Calculated properties

Compound & System & Method & Remark & Reaction energy from separated reactants to separated products [eV] \\
\hline
N dangling bond bonded to three Ga, close to the interface of Si3N4 on polar GaN faces & 0.8 Å into the GaN from interface 2, the N face, (000-1), of GaN against Si3N4, total charge 0, reaction: N• + H2 → N-H + H & RPBE & one path at one site in one model; not checked against measurements & -0.06 \\
silicon dangling bond with C_2O back-bonds near the interface of a SiO2 layer on 3C-SiC(001) & 0.8 Å into the 3C-SiC from interface 1, total charge 0, reaction: Si• + HF → Si-F + H & LC-ωPBE & one path at one site in one model; not checked against measurements & 0.36 \\
Ge dangling bond with two Ge and one O back bonds near the Ge(001)/HfO2 interface & 0.4 Å into the Ge from interface 2, the lower (001) face of Ge against HfO2, total charge 0, reaction: Ge-H + HF → Ge-F + H2 & HSE06 & one path at one site in one model; an end point may not be fully relaxed; may include a change elsewhere in the stack; not checked against measurements & 0.10 \\
germanium dangling bond with two Si back-bonds and one Ge back-bond near the SiO2/Si0.25Ge0.75(001) interface, Si0.25Ge0.75 relaxed & 1.4 Å into the Si0.25Ge0.75 from interface 1, total charge 0, reaction: Ge• + H2 → Ge-H + H & r²SCAN+rVV10 & one path at one site in one model; the same calculation in HSE06 missed its lab check & 1.53 \\